DFT results

Within r2SCAN+D4, AlGeS (No. 166) is found to have a crystal density of 3.29 g/cc and an E_hull (compound itself excluded from the hull) of 66 meV per atom.
Within HSE06, chalcopyrite MgSnP2 is found to have a calculated band-gap energy of 2.1 eV.
Within vdW-DF3-opt2, SbTe3 (R-3m) is found to have a magnetic moment of 0.0 μB/atom.
Sc7HfIr16Al8 (No. 225) was studied in r2SCAN, where its G equals 99 GPa and its tensile modulus equals 258 GPa.
Pb2BiIn3S8 (C2/m) was studied in r2SCAN, of the electrons alone, at long wavelengths, where its birefringence Δn equals 0.266 and its optical index n equals 3.070.
Within r2SCAN, CaB2C14 (No. 44) is found to have a magnetic moment of 0.0 μB/atom.
Within r2SCAN, MgZrTiB6 (P6mm) is found to have a ΔH_f of -0.8 eV per atom.
SnGeTe2 (No. 160) (temperature: 900, bands: hse06, carriers: electrons, doping: 19) was studied in strained cells' levels (r2SCAN, without spin-orbit coupling), where its electron DP constant equals 2.8 eV.
Sr3Nb3Mo4S14F3 (No. 174) was studied in r2SCAN, where its atomic volume equals 20 Å³/atom.
Hf4Zr2Ta6O27 (Amm2) was studied in HSE06, where its calculated band-gap energy equals 3.8 eV.
Within r2SCAN, Li2Ti3O6 (No. 70) (remark: the magnetic order is undecided) is found to have a maximum on-site magnetic moment of 0.41 μB, a saturation magnetization of 0.20 T, an absolute spin polarisation at the Fermi level of 39 % and a min(E_non-FM) − E_FM of 1 meV per magnetic atom.
Within r2SCAN, Ti3Ta4W12Ru4Os4Sn3 (Amm2) is found to have an atomic volume of 16 Å³/atom.